* ScSH (space group No. 187): r2SCAN meta-GGA formation energy per atom -1.6 eV per atom
* NbMo5 (space group No. 164): HSE12s D(E) averaged from about 0.2 eV below to about 0.2 eV above E_F 0.454 states/eV per atom
* KTlBr2 (space group No. 166): N12 volume per atom 37 A^3/atom
* CsNiO2 (space group No. 63), magnetic moments reversed on every other (110) plane: HSE06 hybrid DFT net spin moment 0.0 Bohr magnetons per atom
* BaRu2GeP (space group No. 107): r2SCAN-L D(E) averaged from about 0.2 eV below to about 0.2 eV above E_F 0.466 states/eV per atom
* C4H9PO4Se (space group No. 7): r2SCAN+rVV10 (remark: doubtful) CBM effective mass 2.93 m_0
* β-PbO (space group No. 57): rev-vdW-DF2 median optical transition energy E_med 4.645 eV
* VSnS3Se (space group P3m1): r2SCAN+D3(BJ) net spin moment 0.2 Bohr magnetons per atom
* Fe6IrGa (space group No. 166): PET-OMat-S (machine-learned potential) formation energy per atom -0.1 eV per atom
* MnRuCl6 (space group No. 12): r2SCAN+rVV10 formation energy per atom -1.1 eV per atom
* Ir3Au5 (space group P4/mmm): PBEsol+SOC D(E) averaged from about 0.2 eV below to about 0.2 eV above E_F 1.050 states/eV per atom
* Ta8Co (space group No. 139), ε_biax = -3% in the (001) plane: r2SCAN meta-GGA (001) out-of-plane strain 3.345 %
* Ga2O6BrCl (space group No. 160): r2SCAN meta-GGA formation energy per atom -0.1 eV per atom
* BaSr2CaMg4Co4Cd8 (space group I4/mmm): HSE06 hybrid DFT volume per atom 24 A^3/atom
* Mg3In2Si3 (space group No. 71): WC (remark: doubtful: it includes the strain energy of another functional's geometry) formation energy per atom 0.0 eV per atom
* Ti3Sn (space group No. 221): DFT-LDA D(E) averaged from about 0.2 eV below to about 0.2 eV above E_F 1.468 states/eV per atom
* Ga7N5P2 (space group No. 119), uniaxial strain ∥ [001]: -2%: DFT (PBEsol) volume per atom 13 A^3/atom
* ReSTe (space group F-43m), +3% biaxial strain in the (111) plane, other dimensions held: DFT (PBEsol) elastic strain energy 20.56 meV atom⁻¹, ⟨σ_∥⟩ (tension positive) 4.872 GPa
* FeC4O4 (space group No. 72), uniaxial strain ∥ [100]: +1%: r2SCAN+rVV10 (remark: doubtful) CBM effective mass 6.64 m_0
* UAg2Si2 (space group No. 139): r2SCAN meta-GGA volume per atom 19 A^3/atom
* MnTe (space group No. 136): DFT (PBEsol) (remark: not the ground state) net spin moment 2.4 Bohr magnetons per atom
* TaNb3Pt2Si4 (space group Cm): r2SCAN meta-GGA crystal density 10.49 g/cm^3, mean NN distance 2.477 Å, cell parameter a 8.606 Å, unit-cell edge length b 5.223 Å, unit-cell edge length c 7.541 Å, angle between the a and c axes of the conventional cell 116.0 °
* WNb2S4Se2 (space group No. 156), ε_biax = +3% in the (0001) plane: GFN1-xTB (tight binding) (remark: doubtful: it relaxed to a cell whose proportions differ from the given one's by over 8%) volume per atom 18 A^3/atom
* MnFePd2 (space group I4/mmm), on the lattice of TiFePd2: HSE06 hybrid DFT bulk modulus B 148 GPa